Simulation summary

InGaZnO4 (R3m) with As on 11.1% of the In sites (1.4×10²¹ cm⁻³), crystal with Ga and Zn in separate layers, periodic array of neutral dopants, at the undoped r2SCAN lattice, site symmetry m, no spin-orbit coupling; HSE06 on r2SCAN geometries (remark: not checked against measurements; another form is close in energy, and other methods may prefer it; one dopant per cell can't show mixed charge states); number of itinerant carriers in the host bands per dopant: 0.00